Simulation summary

vdW-DF run on trigonal TaWSe4 [P-3m1, #164] finished: calculated band gap = 0.0 eV